First-principles data

We ran r²SCAN+rVV10 on K₂Hg₅Cl₁₂ in F4̄3m and found that its volume per atom is 33.7 Å^3/atom. When Pb₂Fe₂O₅ in I4̄m2 is calculated with PBE+U, the site magnetic moment (max.) is 3.53 Bohr magnetons, the μ_0M_s is 0.00 T and the lowest energy among non-FM spin configurations, referenced to FM is -406 meV per magnetic atom.